Simulation summary

According to MACE-MPA-0+D3(BJ) (machine-learned potential), a neutral selenium interstitial (Seᵢ) in Cd₅SSeTe₃ (Cm, No. 8) (supercell size: 30 atoms, reference: pure elements) has a formation energy of 0.7 eV.
At the DFT-r2SCAN level, the (110) surface of Sr2MgAg (P4/mmm) (11.1 Å film) shows a work function of 2.6 eV.